Holes in orthorhombic scandium tungstate was studied in HSE06 hybrid DFT (remark: The holes are so heavy that they may hop rather than move in bands, which the calculation assumes), where its maximum power factor divided by relaxation time at 600 K equals 8.7 ×10¹⁰ W/(m K² s) and its maximum power factor divided by relaxation time at 900 K equals 9.4 ×10¹⁰ W/(m K² s). Holes in TiMo2Se4S2 [P3m1] was studied in HSE06 + SOC, where its maximum power factor divided by relaxation time at 300 K equals 3.8 ×10¹⁰ W/(m K² s), its maximum power factor divided by relaxation time at 600 K equals 13 ×10¹⁰ W/(m K² s) and its maximum power factor divided by relaxation time at 900 K equals 26 ×10¹⁰ W/(m K² s). Holes in hexagonal Ca2NI [No. 194] was studied in HSE06 + SOC, where its maximum power factor divided by relaxation time at 300 K equals 7.3 ×10¹⁰ W/(m K² s) and its maximum power factor divided by relaxation time at 600 K equals 17 ×10¹⁰ W/(m K² s). Within r2SCAN + SOC, electrons in Li4Ba3Sn8 [C2/m] (remark: The undoped crystal's own electrons and holes change the coefficient by 10 μV/K or more up to 10²⁰ per cm³ at 300 K, up to 10²¹ at 600 K and up to 10²¹ at 900 K, and the second set's often at heavier doping and lower temperature too. Those values hang on the overlap, and on giving electrons and holes the same relaxation time. r2SCAN can close a real gap. HSE06 gives these bands no gap) is found to have a maximum power factor divided by relaxation time at 300 K of 6.4 ×10¹⁰ W/(m K² s).